Calculated properties

LDA gives AlC2Ti (space group R-3m) (remark: doubtful: it includes the strain energy of another functional's geometry) a formation energy per atom of -0.10 eV per atom.

rev-vdW-DF2 predicts that a sheet of WMoO6 (space group Pmn21) (1 layer) has a m_e* of 0.50 mₑ.